Compound; Symmetry; System; Theory; Remark; Result
CuHfSc; P4/nmm, tetragonal; (100) slab, film 6.3 angstroms in thickness; N12; -; density of states within about 0.2 eV of the Fermi level 1.427 states/eV per atom
hcp Ag; P63/mmc; -; BLYP; -; "density of states within about 0.2 eV of the Fermi level 0.274 states/eV per atom; mean Fermi velocity 13.95 10⁵ m/s"
In3Zn2; -; film, in (100) orientation,, roughly 11 Å in thickness, outermost In sites occupied by Al; HSE06 hybrid DFT; doubtful; density of states within about 0.2 eV of the Fermi level 0.414 states/eV per atom
Zr2SbP; P63/mmc; (11-20) surface, 9.5 Å film; r2SCAN meta-GGA; -; density of states within about 0.2 eV of the Fermi level 0.421 states/eV per atom
Co2Fe3Mn2; -; film, in (110) orientation,, thickness: approx. 11 Å, indexing: ordered cell, substitution: Ni for outermost Co; GGA-PBEsol; -; "density of states within about 0.2 eV of the Fermi level 1.365 states/eV per atom; spin polarisation near the Fermi level -1.91 %; largest spin moment on one atom 2.554 μB"
FeGaSc4; C2/c, monoclinic; (010) slab, film 11.5 angstroms in thickness; HSE06 hybrid DFT; -; density of states within about 0.2 eV of the Fermi level 0.563 states/eV per atom
Pt5P2; C2/c; (001) surface, 3.7 Å film; r2SCAN meta-GGA; doubtful; density of states within about 0.2 eV of the Fermi level 0.478 states/eV per atom
Co4Pt3; I4/mmm; (100) surface, 4.0 Å film; GGA-PBEsol; -; "density of states within about 0.2 eV of the Fermi level 1.216 states/eV per atom; spin polarisation near the Fermi level -56.43 %; largest spin moment on one atom 2.012 μB"
WMo; P4/nmm; (100) surface, 6.7 Å film; HSE12s; -; density of states within about 0.2 eV of the Fermi level 0.625 states/eV per atom
CaGa3Zn; I-4m2, tetragonal; -; DFT-LDA; -; density of states within about 0.2 eV of the Fermi level 0.209 states/eV per atom
AsLaPdRhSb; P4/nmm, tetragonal; (100) slab, film 17.9 angstroms in thickness; HSE06 hybrid DFT; -; density of states within about 0.2 eV of the Fermi level 0.400 states/eV per atom
LaNi2Zn5; Immm, orthorhombic; (010) slab, film 10.8 angstroms in thickness; HSE06 hybrid DFT; -; density of states within about 0.2 eV of the Fermi level 0.409 states/eV per atom
Al6NiTi; C2/m, monoclinic; (010) slab, film 5.9 angstroms in thickness; r2SCAN meta-GGA; -; density of states within about 0.2 eV of the Fermi level 0.569 states/eV per atom
Al4Ni5Zr; P4/mmm, tetragonal; (110) slab, film 8.2 angstroms in thickness; HSE06 hybrid DFT; -; density of states within about 0.2 eV of the Fermi level 0.466 states/eV per atom
B2IrLa2N2Rh; P-4m2, tetragonal; -; r2SCAN+SOC; -; density of states within about 0.2 eV of the Fermi level 0.201 states/eV per atom
MgPd2Sc3; P4/mmm, tetragonal; (110) slab, film 11.9 angstroms in thickness; DFT-LDA; -; density of states within about 0.2 eV of the Fermi level 0.980 states/eV per atom
Au8Ni; I4/mmm, tetragonal; (001) slab, film 4.0 angstroms in thickness; PBEsol+SOC; doubtful; density of states within about 0.2 eV of the Fermi level 0.594 states/eV per atom
NbMo; P4/nmm; (100) surface, 4.5 Å film; r2SCAN meta-GGA; -; density of states within about 0.2 eV of the Fermi level 1.052 states/eV per atom
IrRhPd; P-3m1; -; TM; -; density of states within about 0.2 eV of the Fermi level 1.297 states/eV per atom
La3NiSi3; Imm2, orthorhombic; -; r2SCAN+rVV10; -; density of states within about 0.2 eV of the Fermi level 0.734 states/eV per atom
NiPt2Y3; P4/mmm, tetragonal; (101) slab, film 13.0 angstroms in thickness; SG4; -; density of states within about 0.2 eV of the Fermi level 0.703 states/eV per atom
GaMgNi2; P4/mmm, tetragonal; (110) slab, film 6.2 angstroms in thickness; MS-PBEl; doubtful; density of states within about 0.2 eV of the Fermi level 0.713 states/eV per atom
Hf3Rh2PdAl3; P-62m; (10-10) surface, 18.5 Å film; HSE06 hybrid DFT; -; density of states within about 0.2 eV of the Fermi level 0.459 states/eV per atom
MgRuIrSn; F-43m; (110) surface, 6.7 Å film; GGA-PBEsol; -; density of states within about 0.2 eV of the Fermi level 0.902 states/eV per atom
Hf4TiN5; I4/m; -; MS1; -; density of states within about 0.2 eV of the Fermi level 0.354 states/eV per atom
Ni6Zn2N; -; (111) film, about 12 Å thick (on the ordered crystal's own axes), with Cu for the outermost Ni; N12; -; density of states within about 0.2 eV of the Fermi level 0.556 states/eV per atom
Ag6La5Sr; -; film, in (010) orientation,, ~8 Å thick ({110} of the parent cubic lattice); vdW-DF-cx; doubtful; density of states within about 0.2 eV of the Fermi level 1.103 states/eV per atom
Ir2Ni; I4/mmm, tetragonal; -; r2SCAN meta-GGA; -; "density of states within about 0.2 eV of the Fermi level 1.092 states/eV per atom; mean Fermi velocity 4.604 10⁵ m/s"
Al4Ge2NiSc2; I4/mmm, tetragonal; (101) slab, film 7.8 angstroms in thickness; vdW-DF3-opt1; doubtful; density of states within about 0.2 eV of the Fermi level 0.467 states/eV per atom
GaSiZr4; -; film, in (101) orientation,, thickness: approx. 8 Å, indexing: ordered cell, substitution: Cd for outermost Ga; r2SCAN meta-GGA; -; density of states within about 0.2 eV of the Fermi level 0.927 states/eV per atom
Au2PdSn6; C2/m, monoclinic; -; vdW-DF-cx; -; density of states within about 0.2 eV of the Fermi level 0.408 states/eV per atom
Al4Ir2Mn; -; film, in (0001) orientation,, thickness: approx. 13 Å, indexing: ordered cell, substitution: Sn for outermost Al; HSE06 hybrid DFT; -; "density of states within about 0.2 eV of the Fermi level 0.320 states/eV per atom; spin polarisation near the Fermi level -6.38 %; largest spin moment on one atom 3.929 μB"